DFT results

PBEsol ΔSCF on r2SCAN geometries predicts that an interstitial H atom in cadmium(II) telluride (charge -1, atom: Te with 4 Cd at 2.80 to 3.33 Å, 5.3 Å from the defect) (remark: such values missed their lab check, which had only other elements) has a core-level Te 3d binding-energy shift (relative to the perfect crystal) of -0.44 eV.